Relaxed structures from a DFT study of Ga on Sn's site in free-standing monolayer SnSe (puckered)

They can include metastable forms and reference structures, such as a clean host or a free molecule. Learned potentials proposed many of the starting structures, and made any amorphous part.

A slab (GaSe50Sn49, charge +2, net moment 1 μB), relaxed in r2SCAN+rVV10:
100
Lattice="20.8404 0 0 0 22.4615 0 0 0 19" pbc="T T F"
Se 2.189 2.744 7.811
Sn 4.373 4.704 7.809
Sn 8.443 4.579 8.127
Sn 8.303 0.047 8.2
Sn 12.473 -0.002 8.223
Sn 4.111 0.145 8.23
Sn 12.543 4.505 8.196
Sn 0.001 9.029 8.184
Sn 4.113 9.019 8.202
Sn 8.423 9.105 8.179
Sn 12.556 9.082 8.208
Sn 4.151 13.498 8.182
Sn 8.279 13.475 8.207
Sn 20.836 13.532 8.207
Sn 16.719 13.558 8.221
Sn 0.017 18.025 8.212
Sn 4.163 17.988 8.183
Sn 8.319 17.961 8.238
Sn 12.453 17.953 8.208
Sn 16.644 17.996 8.228
Sn 16.619 22.421 8.2
Sn 20.764 22.429 8.222
Se 6.313 2.745 8.32
Sn 0.018 4.45 8.334
Sn 16.681 4.515 8.262
Se 6.266 7.191 8.326
Sn 16.697 9.02 8.278
Sn 12.546 13.515 8.273
Se 10.441 2.653 8.438
Se 2.009 7.078 8.42
Se 18.796 7.105 8.427
Se 10.489 7.211 8.436
Se 2.073 11.643 8.426
Se 10.387 11.601 8.423
Se 2.085 16.114 8.442
Se 6.254 16.098 8.422
Se 14.489 16.052 8.444
Se 18.681 20.512 8.396
Se 14.527 20.552 8.438
Se 2.122 20.665 8.422
Se 14.612 2.636 8.478
Se 18.741 2.609 8.458
Se 14.606 7.182 8.463
Se 6.198 11.564 8.451
Se 14.673 11.62 8.471
Se 18.746 11.651 8.486
Se 10.365 16.049 8.475
Se 18.782 16.16 8.453
Se 10.369 20.626 8.472
Se 6.154 20.721 8.548
Ga 2.608 2.913 10.179
Se 4.182 4.844 10.542
Se 8.393 4.988 10.806
Se 20.739 0.218 10.879
Se 16.622 0.319 10.874
Se 12.481 0.397 10.901
Se 8.28 0.472 10.861
Se 3.846 0.942 10.866
Se 12.516 4.882 10.865
Se 16.663 4.989 10.93
Se 4.1 9.312 10.879
Se 8.275 9.311 10.882
Se 0.019 9.421 10.861
Se 12.534 9.468 10.9
Se 8.287 13.822 10.894
Se 0.002 13.88 10.89
Se 4.162 13.867 10.869
Se 16.691 13.953 10.899
Se 4.177 18.332 10.863
Se 12.424 18.343 10.886
Se 16.59 18.271 10.893
Se 0.057 18.442 10.892
Se 8.288 18.376 10.925
Sn 6.3 2.461 11.036
Se 0.633 4.09 10.995
Sn 6.463 6.979 10.992
Se 16.795 9.269 10.995
Se 12.481 13.749 10.963
Sn 18.79 2.13 11.141
Sn 10.419 2.287 11.127
Sn 2.094 6.603 11.073
Sn 10.507 6.803 11.111
Sn 14.548 6.786 11.148
Sn 18.556 6.998 11.098
Sn 6.182 11.208 11.12
Sn 2.084 11.277 11.104
Sn 10.46 11.349 11.093
Sn 14.571 11.333 11.129
Sn 6.222 15.747 11.095
Sn 10.394 15.663 11.142
Sn 2.097 15.757 11.114
Sn 18.776 15.806 11.126
Sn 14.656 15.867 11.124
Sn 14.572 20.174 11.121
Sn 2.105 20.289 11.101
Sn 10.394 20.253 11.144
Sn 18.862 20.41 11.107
Sn 14.579 2.227 11.154
Sn 18.835 11.297 11.158
Sn 6.23 20.207 11.191

A slab (GaSe50Sn49, charge +2, net moment 1 μB), relaxed in r2SCAN+rVV10:
100
Lattice="20.8404 0 0 0 22.4615 0 0 0 19" pbc="T T F"
Se 2.18 2.737 7.818
Sn 4.39 4.721 7.819
Sn 8.451 4.592 8.138
Sn 12.475 0.007 8.23
Sn 8.303 0.054 8.201
Sn 4.112 0.164 8.23
Sn 12.545 4.512 8.204
Sn 0.001 9.028 8.188
Sn 4.117 9.024 8.205
Sn 8.43 9.114 8.187
Sn 12.558 9.095 8.211
Sn 4.149 13.504 8.182
Sn 8.283 13.479 8.204
Sn 20.836 13.536 8.212
Sn 16.729 13.572 8.223
Sn 0.026 18.042 8.221
Sn 4.165 17.992 8.179
Sn 8.318 17.973 8.232
Sn 12.454 17.962 8.205
Sn 16.652 18.006 8.236
Sn 16.617 22.431 8.216
Sn 20.768 22.442 8.236
Se 6.322 2.756 8.33
Sn 0.023 4.446 8.339
Sn 16.679 4.526 8.275
Se 6.259 7.19 8.336
Sn 16.7 9.019 8.282
Sn 12.555 13.525 8.268
Se 10.443 2.66 8.445
Se 2.01 7.085 8.427
Se 18.802 7.1 8.447
Se 10.494 7.22 8.444
Se 2.071 11.646 8.433
Se 6.199 11.572 8.447
Se 10.383 11.603 8.425
Se 2.086 16.122 8.449
Se 6.255 16.105 8.422
Se 14.492 16.058 8.44
Se 18.683 20.519 8.406
Se 2.124 20.684 8.429
Se 14.612 2.641 8.49
Se 18.736 2.619 8.484
Se 14.606 7.188 8.474
Se 14.681 11.634 8.47
Se 18.747 11.659 8.496
Se 10.367 16.061 8.469
Se 18.79 16.179 8.464
Se 10.371 20.632 8.467
Se 14.531 20.562 8.451
Se 6.155 20.728 8.538
Ga 2.608 2.923 10.181
Se 4.182 4.847 10.545
Se 8.395 5.004 10.815
Se 20.733 0.225 10.901
Se 16.623 0.33 10.889
Se 12.48 0.403 10.907
Se 8.281 0.477 10.862
Se 3.849 0.956 10.868
Se 12.516 4.888 10.872
Se 16.658 4.996 10.946
Se 4.104 9.327 10.882
Se 8.277 9.315 10.886
Se 0.021 9.425 10.865
Se 12.538 9.488 10.901
Se 8.29 13.83 10.892
Se 0.006 13.889 10.894
Se 4.166 13.872 10.869
Se 16.701 13.971 10.901
Se 4.181 18.342 10.86
Se 16.58 18.27 10.905
Se 8.291 18.383 10.92
Se 12.422 18.353 10.884
Se 0.07 18.457 10.902
Sn 6.308 2.476 11.044
Se 0.637 4.096 11.002
Sn 6.473 7.01 11.005
Se 16.795 9.277 10.997
Se 12.48 13.755 10.958
Sn 10.419 2.294 11.134
Sn 2.102 6.608 11.078
Sn 10.509 6.815 11.12
Sn 18.55 7.012 11.116
Sn 6.192 11.215 11.118
Sn 2.085 11.29 11.11
Sn 10.48 11.384 11.098
Sn 14.573 11.353 11.129
Sn 10.396 15.672 11.136
Sn 2.102 15.763 11.12
Sn 6.224 15.756 11.095
Sn 18.787 15.818 11.137
Sn 14.679 15.897 11.121
Sn 14.562 20.181 11.134
Sn 2.12 20.3 11.108
Sn 10.392 20.265 11.139
Sn 18.88 20.428 11.117
Sn 18.78 2.142 11.166
Sn 14.578 2.236 11.166
Sn 14.543 6.793 11.159
Sn 18.839 11.3 11.166
Sn 6.234 20.217 11.182

A slab (GaSe50Sn49, charge +1), relaxed in r2SCAN+rVV10:
100
Lattice="20.8404 0 0 0 22.4615 0 0 0 19" pbc="T T F"
Se 2.037 2.641 7.778
Sn 20.741 4.58 7.958
Sn 4.229 22.378 7.961
Sn 16.615 4.515 8.113
Sn 8.365 0.012 8.162
Sn 12.518 0.003 8.205
Sn 16.697 0.025 8.208
Sn 0.033 0.077 8.153
Sn 4.128 4.502 8.174
Sn 12.505 4.494 8.167
Sn 8.361 4.561 8.153
Sn 4.132 9.014 8.179
Sn 8.328 9.004 8.242
Sn 12.514 9.046 8.21
Sn 20.835 9.014 8.177
Sn 16.632 9.055 8.165
Sn 4.159 13.495 8.222
Sn 20.83 13.499 8.213
Sn 4.167 17.948 8.178
Sn 8.348 17.981 8.24
Sn 20.832 17.97 8.202
Se 18.73 2.677 8.341
Sn 8.307 13.506 8.251
Sn 12.466 13.497 8.307
Sn 16.685 13.516 8.26
Sn 12.508 18.011 8.281
Sn 16.661 17.985 8.296
Se 14.577 2.617 8.431
Se 6.275 2.695 8.352
Se 10.404 2.656 8.446
Se 2.088 7.112 8.402
Se 6.186 7.101 8.437
Se 18.707 7.185 8.364
Se 2.079 20.626 8.361
Se 6.275 20.574 8.406
Se 10.436 7.183 8.462
Se 14.57 7.165 8.454
Se 2.066 11.637 8.467
Se 6.26 11.631 8.501
Se 10.356 11.572 8.519
Se 18.755 11.619 8.488
Se 14.564 11.674 8.512
Se 2.078 16.098 8.473
Se 6.256 16.108 8.493
Se 18.73 16.122 8.515
Se 10.424 20.593 8.48
Se 14.611 20.626 8.518
Se 10.438 16.14 8.558
Se 14.578 16.1 8.558
Se 18.826 20.665 8.554
Ga 2.324 2.154 10.122
Se 4.094 0.518 10.61
Se 20.737 4.89 10.648
Se 8.31 0.408 10.82
Se 0.362 0.844 10.789
Se 12.524 4.872 10.836
Se 16.662 4.876 10.787
Se 8.35 4.976 10.836
Se 4.131 9.402 10.849
Se 16.671 9.378 10.846
Se 4.15 18.384 10.838
Se 12.499 0.407 10.872
Se 16.749 0.455 10.858
Se 3.527 4.187 10.857
Se 0.01 9.323 10.854
Se 12.513 9.408 10.899
Se 4.162 13.854 10.894
Se 8.326 13.893 10.921
Se 16.679 13.868 10.94
Se 20.833 13.874 10.886
Se 0.029 18.368 10.867
Se 8.308 18.398 10.912
Se 12.522 18.415 10.945
Sn 6.239 2.321 11.015
Sn 18.818 2.43 11.03
Sn 1.995 6.586 11.047
Sn 18.718 6.779 11.032
Se 8.219 9.25 10.953
Se 12.448 13.822 10.991
Se 16.697 18.4 10.97
Sn 2.102 20.269 11.05
Sn 10.417 2.257 11.113
Sn 14.625 2.265 11.111
Sn 14.597 6.742 11.114
Sn 10.5 6.764 11.127
Sn 6.453 6.978 11.086
Sn 2.052 11.244 11.137
Sn 2.075 15.735 11.148
Sn 6.246 20.24 11.085
Sn 18.779 11.206 11.15
Sn 6.166 11.256 11.167
Sn 10.467 11.253 11.167
Sn 14.627 11.259 11.176
Sn 6.233 15.741 11.166
Sn 10.39 15.749 11.222
Sn 14.581 15.701 11.217
Sn 18.772 15.741 11.185
Sn 18.779 20.217 11.198
Sn 10.42 20.274 11.159
Sn 14.597 20.292 11.191

A slab (GaSe50Sn49, charge +1), relaxed in r2SCAN+rVV10:
100
Lattice="20.8404 0 0 0 22.4615 0 0 0 19" pbc="T T F"
Se 2.085 2.755 7.943
Sn 4.242 22.439 7.946
Sn 20.769 22.441 7.947
Sn 8.383 4.544 8.002
Sn 16.629 4.546 8.005
Sn 4.262 4.637 7.953
Sn 20.75 4.642 7.958
Sn 0.002 9.04 8.038
Sn 4.172 9.038 8.035
Sn 4.178 17.951 8.045
Sn 20.832 17.953 8.046
Sn 12.507 0.03 8.067
Sn 8.365 0.061 8.063
Sn 16.651 0.059 8.067
Sn 12.506 4.531 8.06
Sn 8.341 9.021 8.086
Sn 12.505 9.016 8.092
Sn 16.668 9.023 8.086
Sn 4.177 13.49 8.07
Sn 8.351 13.494 8.094
Sn 12.505 13.491 8.124
Sn 16.66 13.495 8.097
Sn 20.834 13.491 8.072
Sn 8.35 17.988 8.104
Sn 12.506 18.02 8.121
Sn 16.661 17.988 8.104
Se 6.264 2.695 8.218
Se 18.749 2.699 8.22
Se 10.431 2.656 8.319
Se 14.581 2.655 8.316
Se 6.243 7.145 8.32
Se 10.417 7.146 8.335
Se 14.594 7.147 8.333
Se 18.767 7.146 8.316
Se 2.086 7.179 8.276
Se 2.085 11.628 8.326
Se 6.27 11.638 8.345
Se 18.741 11.639 8.345
Se 2.084 16.11 8.328
Se 6.271 16.112 8.345
Se 18.739 16.112 8.347
Se 2.084 20.65 8.259
Se 6.26 20.628 8.337
Se 18.753 20.628 8.346
Se 10.432 11.616 8.37
Se 14.578 11.617 8.368
Se 10.43 16.148 8.39
Se 14.582 16.148 8.391
Se 10.409 20.635 8.355
Se 14.604 20.636 8.357
Ga 2.082 1.665 9.996
Se 0.052 4.848 10.629
Se 4.114 4.84 10.623
Se 12.504 0.412 10.735
Se 8.288 0.476 10.72
Se 16.72 0.48 10.722
Se 0.105 0.586 10.661
Se 4.061 0.581 10.662
Se 8.306 4.878 10.684
Se 12.504 4.908 10.731
Se 16.703 4.88 10.687
Se 0.001 9.379 10.713
Se 4.17 9.381 10.71
Se 0.001 13.868 10.742
Se 4.169 13.866 10.74
Se 0.009 18.365 10.712
Se 4.163 18.366 10.71
Se 12.505 9.349 10.772
Se 8.324 9.363 10.756
Se 16.685 9.365 10.756
Se 8.348 13.875 10.768
Se 12.505 13.874 10.795
Se 16.663 13.875 10.77
Se 8.316 18.403 10.78
Se 12.506 18.427 10.791
Se 16.694 18.402 10.78
Sn 6.293 2.474 10.896
Sn 18.712 2.482 10.898
Sn 2.086 6.743 10.934
Sn 2.087 20.215 10.943
Sn 10.418 2.286 10.995
Sn 14.59 2.289 10.992
Sn 6.189 6.721 10.984
Sn 18.819 6.731 10.981
Sn 10.419 6.765 10.998
Sn 14.588 6.767 10.997
Sn 2.086 11.242 10.996
Sn 6.247 11.241 11.015
Sn 10.411 11.22 11.039
Sn 14.597 11.221 11.036
Sn 18.764 11.241 11.015
Sn 2.086 15.726 11.005
Sn 6.253 15.725 11.017
Sn 18.758 15.727 11.019
Sn 6.255 20.217 11.002
Sn 18.759 20.213 11.011
Sn 10.422 20.289 11.028
Sn 14.589 20.288 11.03
Sn 10.426 15.734 11.055
Sn 14.585 15.735 11.057

A slab (GaSe50Sn49, charge +1), relaxed in r2SCAN+rVV10:
100
Lattice="20.8404 0 0 0 22.4615 0 0 0 19" pbc="T T F"
Se 2.208 2.73 7.764
Sn 4.403 4.72 7.796
Sn 8.461 4.581 8.118
Sn 8.294 0.011 8.212
Sn 4.117 0.123 8.206
Sn 0.008 4.419 8.236
Sn 12.531 4.484 8.183
Sn 16.668 4.494 8.245
Sn 4.114 9.012 8.194
Sn 20.827 9.012 8.185
Sn 8.432 9.12 8.195
Sn 12.563 9.099 8.223
Sn 4.142 13.497 8.243
Sn 16.599 22.402 8.22
Se 6.331 2.771 8.334
Se 6.255 7.182 8.343
Sn 16.692 9 8.268
Sn 8.279 13.472 8.268
Sn 12.553 13.533 8.346
Sn 20.834 13.525 8.262
Sn 16.73 13.577 8.292
Sn 12.442 17.945 8.283
Sn 0.025 18.029 8.283
Sn 4.163 17.973 8.257
Sn 8.309 17.957 8.32
Sn 16.651 17.995 8.315
Sn 12.468 22.434 8.251
Sn 20.757 22.42 8.255
Se 2.005 7.085 8.407
Se 10.431 2.638 8.46
Se 14.593 2.63 8.501
Se 18.715 2.594 8.488
Se 18.795 7.09 8.465
Se 10.495 7.243 8.464
Se 14.59 7.181 8.49
Se 2.066 11.641 8.493
Se 6.19 11.576 8.507
Se 10.372 11.597 8.489
Se 14.682 11.649 8.529
Se 18.738 11.658 8.541
Se 14.477 16.043 8.532
Se 2.075 16.113 8.542
Se 6.248 16.097 8.539
Se 14.517 20.536 8.533
Se 18.666 20.5 8.461
Se 10.36 20.614 8.543
Se 2.117 20.67 8.47
Se 10.36 16.047 8.573
Se 18.79 16.176 8.557
Se 6.158 20.684 8.596
Ga 2.607 2.922 10.121
Se 4.169 4.845 10.519
Se 3.843 0.959 10.831
Se 12.502 4.876 10.847
Se 8.399 5.001 10.792
Se 20.723 0.222 10.911
Se 16.606 0.332 10.884
Se 12.468 0.403 10.916
Se 8.261 0.476 10.861
Se 0.614 4.091 10.912
Se 16.647 4.975 10.914
Se 4.093 9.303 10.871
Se 8.263 9.298 10.89
Se 0.014 9.401 10.86
Se 12.543 9.481 10.913
Se 8.279 13.812 10.946
Se 0 13.864 10.936
Se 4.151 13.858 10.92
Se 4.167 18.335 10.922
Se 12.406 18.349 10.949
Sn 6.294 2.472 11.038
Sn 2.074 6.585 11.044
Sn 6.464 6.992 11.004
Se 16.785 9.259 10.982
Se 12.473 13.73 11.029
Se 16.704 13.972 10.965
Se 16.572 18.256 10.973
Se 8.285 18.379 10.995
Se 0.066 18.477 10.95
Sn 10.404 2.282 11.139
Sn 10.505 6.805 11.124
Sn 18.534 6.99 11.12
Sn 2.125 20.303 11.149
Sn 18.763 2.139 11.158
Sn 14.567 2.232 11.171
Sn 14.534 6.766 11.158
Sn 6.176 11.182 11.167
Sn 2.078 11.253 11.161
Sn 14.577 11.33 11.179
Sn 18.833 11.266 11.199
Sn 10.482 11.366 11.156
Sn 10.386 15.639 11.236
Sn 2.093 15.734 11.21
Sn 6.214 15.724 11.211
Sn 18.799 15.796 11.227
Sn 14.686 15.888 11.21
Sn 6.223 20.205 11.236
Sn 14.552 20.163 11.212
Sn 10.383 20.254 11.215
Sn 18.881 20.433 11.166

A slab (GaSe50Sn49, net moment 1 μB), relaxed in r2SCAN+rVV10:
100
Lattice="20.8404 0 0 0 22.4615 0 0 0 19" pbc="T T F"
Sn 4.156 4.502 7.434
Sn 4.171 8.996 7.431
Se 2.054 7.184 7.487
Sn 8.406 9.035 7.544
Sn 20.764 9.028 7.458
Sn 8.416 4.548 7.599
Sn 12.594 9.02 7.569
Sn 16.677 8.99 7.582
Sn 8.303 13.441 7.602
Sn 4.137 13.521 7.573
Sn 12.52 13.578 7.64
Sn 16.675 13.607 7.613
Sn 20.826 13.55 7.587
Sn 8.286 0.07 7.739
Sn 12.602 4.477 7.715
Se 6.229 7.085 7.731
Sn 4.168 18.035 7.687
Sn 12.41 17.958 7.715
Sn 16.663 18.037 7.743
Sn 8.267 18.06 7.723
Sn 12.484 0.038 7.768
Se 1.974 2.715 7.849
Se 18.72 7.141 7.829
Se 10.496 7.185 7.834
Se 10.338 11.543 7.794
Se 2.063 11.649 7.773
Se 6.181 11.584 7.783
Se 14.609 11.739 7.843
Se 18.727 11.7 7.815
Sn 0.034 18.083 7.76
Sn 20.745 0.012 7.939
Sn 4.053 0.277 7.853
Se 6.289 2.709 7.88
Sn 16.817 4.447 7.882
Se 14.622 7.104 7.911
Se 14.428 16.034 7.891
Se 10.285 16.124 7.92
Se 2.092 16.158 7.921
Se 6.235 16.152 7.898
Se 18.8 16.213 7.936
Sn 16.65 22.419 7.87
Se 10.459 2.646 7.971
Se 18.633 20.435 8.041
Se 14.56 20.59 7.997
Se 10.384 20.662 8.006
Se 14.667 2.617 8.078
Se 2.093 20.736 8.072
Se 6.139 20.765 8.052
Se 19.021 2.788 8.488
Sn 20.815 4.663 9.363
Se 4.078 4.869 10.117
Sn 2.116 6.884 10.132
Se 4.016 9.213 10.141
Se 20.814 9.406 10.136
Ga 2.607 2.754 10.162
Se 8.416 5.02 10.25
Se 8.238 9.304 10.224
Se 16.699 9.397 10.245
Se 12.555 9.475 10.226
Se 4.156 13.844 10.248
Se 8.233 13.751 10.285
Se 12.361 13.756 10.313
Se 0.014 13.863 10.264
Se 16.696 13.943 10.293
Se 12.493 0.405 10.439
Se 8.309 0.49 10.403
Se 12.539 4.939 10.361
Sn 6.421 6.965 10.396
Sn 2.033 11.233 10.431
Sn 6.201 11.184 10.425
Se 16.497 18.153 10.402
Se 4.194 18.322 10.36
Se 12.403 18.322 10.384
Se 0.082 18.39 10.448
Se 8.274 18.407 10.403
Se 16.63 0.29 10.522
Se 4.042 0.834 10.541
Se 16.649 4.996 10.503
Sn 18.802 6.702 10.5
Sn 10.531 6.85 10.513
Sn 14.654 11.309 10.504
Sn 18.765 11.283 10.471
Sn 10.509 11.364 10.459
Se 20.669 0.001 10.609
Sn 10.447 2.308 10.641
Sn 6.363 2.491 10.579
Sn 14.6 6.854 10.602
Sn 10.335 15.631 10.569
Sn 2.099 15.722 10.572
Sn 6.206 15.703 10.554
Sn 14.636 15.839 10.563
Sn 18.793 15.764 10.588
Sn 14.621 2.206 10.737
Sn 14.55 20.132 10.667
Sn 2.14 20.228 10.719
Sn 6.224 20.236 10.671
Sn 10.386 20.246 10.661
Sn 18.845 20.291 10.737
Sn 18.902 2.021 11.103
Se 0.807 3.403 11.569

A slab (GaSe50Sn49, net moment 1 μB), relaxed in r2SCAN+rVV10:
100
Lattice="20.8404 0 0 0 22.4615 0 0 0 19" pbc="T T F"
Sn 4.297 4.62 7.765
Se 2.175 2.706 7.873
Sn 16.627 9.129 7.932
Sn 16.699 4.412 8.019
Sn 12.548 4.532 8.026
Sn 8.433 4.593 8
Se 18.661 7.277 7.966
Sn 0.008 8.984 7.985
Sn 12.574 9.069 7.992
Sn 8.312 0.038 8.084
Sn 4.116 0.19 8.112
Sn 4.034 8.908 8.136
Sn 8.394 9.114 8.051
Sn 8.249 13.436 8.091
Sn 0.002 13.544 8.073
Sn 4.131 13.491 8.105
Sn 12.503 13.599 8.124
Sn 16.703 13.592 8.058
Sn 4.169 18.016 8.12
Sn 12.406 17.953 8.101
Sn 16.652 18.019 8.134
Sn 0.037 18.061 8.137
Sn 16.613 22.41 8.117
Sn 12.473 22.453 8.097
Sn 20.775 0.001 8.167
Se 6.234 7.181 8.244
Se 14.61 7.169 8.225
Sn 8.262 18.017 8.158
Se 14.588 2.619 8.31
Se 6.341 2.738 8.251
Se 10.444 2.683 8.309
Se 10.484 7.235 8.27
Se 6.154 11.54 8.34
Se 10.349 11.593 8.294
Se 2.058 11.658 8.336
Se 18.758 11.681 8.285
Se 14.596 11.769 8.313
Se 14.47 16.063 8.313
Se 18.672 20.512 8.326
Se 18.74 2.534 8.449
Se 1.949 6.96 8.436
Se 6.227 16.127 8.387
Se 10.294 16.109 8.377
Se 2.094 16.152 8.377
Se 18.795 16.21 8.363
Se 10.381 20.618 8.385
Se 14.516 20.556 8.367
Se 2.128 20.705 8.377
Se 6.19 20.719 8.431
Sn 20.722 4.507 8.718
Ga 2.704 2.804 10.207
Se 4.235 4.802 10.492
Sn 18.983 6.526 10.523
Se 16.724 4.956 10.647
Se 16.703 9.372 10.62
Se 8.346 0.473 10.738
Se 12.575 4.938 10.679
Se 8.432 5.028 10.666
Se 8.277 9.319 10.743
Se 20.782 9.36 10.658
Se 12.572 9.465 10.667
Se 20.833 13.899 10.744
Se 16.699 13.962 10.73
Se 20.707 0.194 10.827
Se 16.574 0.296 10.787
Se 12.493 0.439 10.758
Se 4 0.85 10.784
Se 4.063 9.306 10.788
Se 8.259 13.797 10.758
Se 12.407 13.819 10.796
Se 4.142 13.852 10.778
Se 12.405 18.315 10.769
Se 16.561 18.259 10.786
Se 4.184 18.37 10.785
Se 8.275 18.417 10.836
Se 0.064 18.462 10.808
Sn 6.383 2.449 10.948
Sn 10.567 6.848 10.935
Sn 14.687 6.833 10.897
Sn 6.483 6.986 10.893
Sn 18.766 11.234 10.944
Sn 10.524 11.348 10.949
Sn 10.455 2.328 10.98
Sn 14.586 2.265 10.984
Sn 2.001 11.209 10.993
Sn 6.163 11.184 11.004
Sn 14.688 11.281 10.965
Sn 2.082 15.741 11.037
Sn 6.214 15.705 11.048
Sn 10.347 15.673 11.038
Sn 14.635 15.841 10.987
Sn 18.779 15.797 11.025
Sn 14.543 20.14 11.039
Sn 10.392 20.244 11.05
Sn 2.126 20.299 11.04
Sn 18.865 20.396 11.026
Sn 18.726 2.079 11.113
Sn 2.08 6.442 11.089
Sn 6.23 20.255 11.067
Se 0.806 3.844 11.235

A slab (GaSe50Sn49, net moment 1 μB), relaxed in r2SCAN+rVV10:
100
Lattice="20.8404 0 0 0 22.4615 0 0 0 19" pbc="T T F"
Sn 0.002 0.016 8.014
Sn 4.158 0.015 8.004
Sn 8.329 0.024 8.049
Se 2.08 2.664 8.021
Sn 4.179 4.528 7.967
Sn 8.338 4.511 8.021
Sn 16.662 4.512 8.026
Sn 20.82 4.53 7.971
Sn 20.835 9.015 8.049
Sn 12.501 0.016 8.061
Sn 16.672 0.024 8.052
Sn 12.5 4.514 8.055
Sn 4.163 9.015 8.05
Sn 8.329 9.013 8.081
Sn 12.5 9.012 8.081
Sn 16.669 9.013 8.083
Sn 4.167 13.502 8.082
Sn 8.337 13.505 8.1
Sn 12.498 13.508 8.122
Sn 16.66 13.505 8.101
Sn 20.831 13.501 8.081
Sn 4.167 17.974 8.057
Sn 8.331 18.002 8.1
Sn 12.5 18.012 8.108
Sn 16.667 18.002 8.103
Sn 20.83 17.974 8.059
Se 6.249 2.646 8.244
Se 18.752 2.648 8.249
Se 10.417 2.646 8.298
Se 14.583 2.646 8.301
Se 6.245 7.145 8.301
Se 10.414 7.144 8.315
Se 14.585 7.145 8.318
Se 18.754 7.145 8.302
Se 2.078 7.15 8.28
Se 2.079 11.638 8.329
Se 6.256 11.64 8.34
Se 18.741 11.64 8.34
Se 2.079 16.115 8.327
Se 6.259 16.119 8.344
Se 18.739 16.119 8.345
Se 2.078 20.604 8.275
Se 6.235 20.623 8.304
Se 10.412 20.617 8.331
Se 14.589 20.618 8.335
Se 18.765 20.623 8.312
Se 10.423 11.635 8.361
Se 14.574 11.634 8.36
Se 10.414 16.144 8.369
Se 14.585 16.143 8.371
Ga 2.087 2.099 10.432
Se 4.117 4.813 10.647
Se 8.299 0.423 10.707
Se 12.5 0.413 10.722
Se 16.702 0.424 10.71
Se 0.107 0.509 10.675
Se 4.057 0.505 10.666
Se 0.039 4.817 10.652
Se 8.316 4.874 10.69
Se 12.5 4.889 10.721
Se 16.684 4.878 10.694
Se 4.16 9.374 10.72
Se 20.838 9.372 10.719
Se 4.162 13.878 10.748
Se 20.836 13.878 10.747
Se 4.16 18.374 10.717
Se 20.838 18.372 10.72
Se 8.322 9.367 10.751
Se 12.498 9.363 10.754
Se 16.675 9.369 10.752
Se 8.335 13.882 10.767
Se 12.499 13.891 10.789
Se 16.663 13.879 10.768
Se 8.309 18.409 10.766
Se 12.5 18.406 10.772
Se 16.69 18.409 10.769
Sn 6.197 2.318 10.919
Sn 18.803 2.316 10.924
Sn 2.076 6.699 10.939
Sn 10.397 2.271 10.967
Sn 14.602 2.271 10.969
Sn 6.197 6.696 10.957
Sn 10.405 6.746 10.975
Sn 14.596 6.746 10.979
Sn 18.805 6.701 10.958
Sn 2.079 11.234 10.992
Sn 6.237 11.235 11.003
Sn 10.407 11.225 11.021
Sn 14.59 11.226 11.021
Sn 18.762 11.236 11.003
Sn 2.078 15.746 10.997
Sn 6.244 15.743 11.01
Sn 14.585 15.75 11.033
Sn 18.754 15.742 11.012
Sn 10.413 15.751 11.031
Sn 2.078 20.242 10.952
Sn 6.228 20.259 10.97
Sn 10.41 20.275 11.002
Sn 14.59 20.275 11.006
Sn 18.771 20.259 10.977

A slab (GaSe50Sn49, charge +1), relaxed in HSE06:
100
Lattice="20.9809 0 0 0 22.5508 0 0 0 19" pbc="T T F"
Se 2.061 2.663 7.818
Sn 20.885 4.607 8.012
Sn 4.261 22.482 7.999
Sn 8.423 0.03 8.209
Sn 12.604 0.02 8.242
Sn 16.811 0.037 8.25
Sn 0.041 0.085 8.194
Sn 12.589 4.521 8.208
Sn 16.729 4.546 8.162
Sn 8.414 4.599 8.215
Sn 0.004 9.06 8.225
Sn 4.172 9.057 8.24
Sn 12.604 9.09 8.237
Sn 16.75 9.1 8.191
Sn 0 13.563 8.246
Sn 4.202 18.032 8.216
Sn 0.002 18.059 8.238
Se 18.863 2.699 8.331
Sn 4.14 4.514 8.251
Se 18.842 7.226 8.342
Sn 8.396 9.057 8.275
Sn 4.193 13.562 8.261
Sn 8.37 13.567 8.277
Sn 12.57 13.571 8.311
Sn 16.809 13.583 8.277
Sn 8.409 18.066 8.265
Sn 12.597 18.094 8.301
Sn 16.783 18.071 8.312
Se 14.68 2.638 8.411
Se 6.313 2.721 8.363
Se 10.472 2.68 8.434
Se 2.106 7.149 8.414
Se 10.512 7.22 8.44
Se 14.674 7.2 8.427
Se 2.089 11.694 8.449
Se 2.1 20.722 8.354
Se 6.32 20.668 8.389
Se 10.493 20.689 8.449
Se 6.253 7.16 8.453
Se 10.451 11.646 8.473
Se 6.303 11.687 8.477
Se 14.675 11.736 8.461
Se 18.893 11.677 8.459
Se 2.1 16.177 8.451
Se 6.302 16.183 8.463
Se 10.51 16.214 8.509
Se 14.687 16.178 8.509
Se 18.868 16.203 8.476
Se 14.71 20.718 8.478
Se 18.957 20.758 8.539
Ga 2.334 2.155 10.166
Se 4.12 0.524 10.648
Se 20.861 4.935 10.697
Se 0.365 0.853 10.83
Se 16.782 4.906 10.835
Se 8.366 0.422 10.868
Se 12.584 0.413 10.909
Se 16.856 0.462 10.899
Se 3.514 4.178 10.928
Se 12.615 4.9 10.876
Se 8.418 5.017 10.896
Se 0.014 9.375 10.901
Se 16.787 9.432 10.868
Se 4.167 9.457 10.906
Se 12.613 9.469 10.921
Se 0 13.945 10.917
Se 4.198 13.923 10.933
Se 8.391 13.962 10.944
Se 0.033 18.455 10.903
Se 4.186 18.468 10.876
Se 8.371 18.477 10.936
Sn 6.273 2.334 11.021
Sn 18.935 2.44 11.017
Sn 18.838 6.831 11.011
Se 8.303 9.321 10.987
Se 12.545 13.894 10.996
Se 16.801 13.943 10.954
Se 12.608 18.497 10.963
Se 16.809 18.477 10.986
Sn 2.126 20.358 11.042
Sn 10.491 2.277 11.098
Sn 14.721 2.284 11.09
Sn 1.997 6.613 11.054
Sn 10.58 6.806 11.105
Sn 14.698 6.779 11.086
Sn 6.547 7.065 11.103
Sn 2.073 11.306 11.118
Sn 6.22 11.316 11.144
Sn 10.574 11.337 11.121
Sn 14.735 11.328 11.125
Sn 18.907 11.265 11.121
Sn 2.096 15.811 11.125
Sn 6.285 15.817 11.135
Sn 18.908 15.823 11.145
Sn 6.303 20.324 11.067
Sn 10.499 20.366 11.125
Sn 10.469 15.824 11.171
Sn 14.695 15.781 11.167
Sn 18.896 20.298 11.182
Sn 14.695 20.383 11.15
